Calculated properties

With r2SCAN meta-GGA, we obtain for an O atom (bonded to 1 In and 2 Ga; 3.00 Å from the defect) at interstitial H (charge -1; as H on metal; nearest metals In at 1.9 Å, In at 2.0 Å, Zn at 2.2 Å, Ga at 3.2 Å and Zn at 3.3 Å) in low-density a-InGaZnO₄ model with ρ = 5.53 g·cm⁻³ (remark: not checked against measurements; a learned potential made the glass; usually not the lowest form at this charge; without the cell's charged background, about 0.2 eV higher per unit of positive charge; with the core hole its sign may differ) an O 1s XPS binding energy shift (initial-state approximation) referenced to the mean of all O sites in the defect-free film of -0.07 eV and an initial-state contribution to the O 1s binding energy shift, referenced to the same atom with no defect present of -0.36 eV.